DFT results

LiF(110) (rock salt type) with a W(110) overlayer by r2SCAN+rVV10 => equilibrium interfacial distance d0 2.24 angstrom
film of orthorhombic SrHfO₃(001) on cubic FeCo(110) by r2SCAN+rVV10 (remark: this method missed its lab check) => out-of-plane static dielectric constant of the film 26.3
Co(0001) on Li2SiO3(100) (lithium metasilicate structure) by r2SCAN+rVV10 with HSE06 band edges => Schottky barrier height for electrons 3.44 eV
YF₃(111) (β-YF3 type) with a CuPd(110) overlayer by r2SCAN+rVV10 (remark: this method failed a lab check: a work of adhesion's change between two substrates) => W_sep 0.63 J/m2, work of adhesion (capped at twice the metal surface energy) 0.63 J/m2, contact angle θ 132 °
Re on Ge(110) by DFT (r2SCAN) => interface energy 1.61 J/m2
hexagonal LaBr₃(112̄0)/tetragonal Ca₄As₂O(001) interface by r2SCAN+rVV10 with HSE06 band edges => Ev(film) - Ev(substrate) -3.37 eV, Ec(film) - Ec(substrate) -0.83 eV
Au₅Sn on InGaP₂(110) by DFT (r2SCAN) => interface energy 0.34 J/m2
film of cubic SrTiO₃(110) on orthorhombic Pb₃O₄(100) by r2SCAN+rVV10 => W_sep 1.12 J/m2, minimum interfacial distance 1.97 angstrom, interface dipole Δ -0.10 eV
film of orthorhombic CaAg(001) on cubic AlAs(110) by r2SCAN+rVV10 (remark: this method failed a lab check: work of separation) => W_sep 1.44 J/m2
junction between BiScO₃ and KNbO₃, pseudomorphic on GdScO₃(001) by a dielectric-dependent hybrid + spin-orbit coupling (remark: this method failed a lab check: barrier for electrons) => Ec(second layer) - Ec(first layer) -1.355 eV
crystalline Ta₃ZrN₄ in contact with a-Al₂O₃ by DFT (r2SCAN) (remark: a learned potential made the glass) => separated-electrode WF 4.590 eV, work of adhesion Wad for rigid separation 1.019 J/m2
crystalline V3Hf on amorphous HfO2 with 7 O/nm² between them by r2SCAN with HSE06 band edges (remark: a learned potential made the glass; doubtful) => Schottky barrier height for holes 4.271 eV
film of CsCl-type PrHg(110) on cubic SiGe(110) by r2SCAN+rVV10 => minimum interfacial distance 2.96 angstrom, interface dipole Δ -1.50 eV
MoO₂(010) (tugarinovite type) with a Cu(111) overlayer by r2SCAN+rVV10 => W_sep 1.10 J/m2, work of adhesion (capped at twice the metal surface energy) 1.10 J/m2, contact angle θ 114 °, equilibrium interfacial distance d0 1.56 angstrom
Ru(0001) on Zr-ended ZrB2(0001) (aluminium diboride structure) by r2SCAN+rVV10 => W_sep 5.33 J/m2, work of adhesion (capped at twice the metal surface energy) 5.33 J/m2, contact angle θ 50 °, equilibrium interfacial distance d0 2.43 angstrom
ZrS₂ monolayer supported on HfN(100) by r2SCAN+rVV10 with HSE06 band edges (remark: this method failed a lab check: a barrier's change between two contacts, against spectra) => Schottky barrier height for electrons 0.312 eV, Schottky barrier height for holes 1.674 eV